DFT results

The Tc_Zr defect in monoclinic zirconium(IV) oxide (charge +1, spin 1, about C1 symmetry, nucleus: Zr with 7 O at 2.04 to 2.28 Å, 3.43 Å from the atom with the most spin) was studied in HSE06 hybrid DFT (remark: hardly checked against measurements for such a metal; the isotropic part is numerically unsure by about 3 MHz; the isotropic part lacks core polarization), where its isotropic ⁹¹Zr hyperfine coupling a equals -6.08 MHz.